DFT results

- CrMoO11P2 (P2_1/m, #11): r2SCAN+rVV10 formation energy -2.04 eV/atom
- Sc3IrGa3Ge2 (P-62m), interstitial H: r²SCAN binding energy of one added H atom -0.79 eV, volume that one added H atom takes up 2.6 Å³, change of the cell's net moment with one H atom added 0.00 μB
- ZnTe doped to 10^17.4 cm⁻³ with phosphorus, grown at 1000 °C in 10^0 bar of hydrogen with the anion chemical potential a fraction 0.5 of the way from the anion-poor to the anion-rich limit, and subsequently annealed at 400 °C: VASP (PBEsol with hybrid band edges) log10 of the holes per cm³ 17.55, log10 of the compensating charge per cm³ 14.45, supersaturation -0.805 eV
- IrCaSi3 (I4mm, #107): r²SCAN net magnetic moment 0.00 μB/atom
- Cu3Bi5I12 (R3, #146), no spin: r²SCAN density 5.83 g/cm³, cohesive energy 2.23 eV/atom
- tetragonal GeAs (100): r2SCAN+rVV10 work function 4.83 eV
- monoclinic CdCs2I4 (P2_1/m, #11): HSE calculated band gap 3.77 eV
- ordered PbI1.5Br0.5 (R3m, #160): r2SCAN+rVV10 net magnetic moment 0.00 μB/atom
- L12 InLa3 (111): GGA-PBE surface energy 0.73 J/m2
- ScCs3ICl5 (C2/c, #15): r2SCAN+rVV10 density 3.55 g/cm³, energy above competing phases 34 meV/atom, cohesive energy 3.78 eV/atom
- NiBaGe (001) (Pnma, #62): RPBE barrier to splitting gaseous NH3 in RPBE 0.52 eV, barrier to splitting adsorbed NH3 in RPBE 0.94 eV, transition-state energy for splitting NH3 in RPBE 0.52 eV, adsorption energy of whole NH3 in RPBE -0.43 eV, energy of NH3's fragments side by side in RPBE -0.49 eV
- rhombohedral AlBiO3: HSE calculated band gap 4.07 eV